Calculated properties

With PBEsol on r²SCAN+rVV10 geometries, we obtain for a free-standing HfO2 slab (parent phase: polar orthorhombic Pca21, orientation: (001), cation layers: 2) (polarization along c, H2O adsorbed on both sides, 2 per side per 26 Å² surface cell) (remark: the same calculation in r2SCAN+rVV10 missed its lab check; includes the effect of the field from its faces' net charge; it may have no barrier to the lower form; rough, as the bare film leaves this phase; only metastable) an adsorption energy per H2O relative to the bare film (negative if favorable) of -1.235 eV.
Calculations on a free-standing (101) film of 8 cation layers cut from polar orthorhombic (Pca21) Hf0.5Zr0.5O2 (polar axis c, Hf and Zr in alternate planes, with 1 × (F⁻ added on the positive face and H⁺ added on the negative face) per 37 Å² cell) with LDA on r²SCAN+rVV10 geometries (remark: not checked against measurements; the bare film is only metastable) yield a formation energy per pair of surface charges from the clean film and HF (negative when energetically favoured) of -3.579 eV.